{"formula": "fluorinated bixbyite Y2O3(111) surface (3.1 bridging F/nm²)", "case": "F atom (in C5HF6O2; bonded to C, and to Y of the surface) of reacted hexafluoroacetylacetone (enol) (split into C5HF6O2 (on Y) and H (on O)), coverage = 0.52/nm2", "xc": "r²SCAN on r²SCAN+rVV10 geometries", "remark": "other products may be lower", "Bader charge of F (ground state) [e]": -0.67, "Bader charge of F (with the core hole, counting its charge) [e]": 0.04, "adsorbate's gain of Bader electrons with the core hole (which overstates the charge transfer)": 0.10}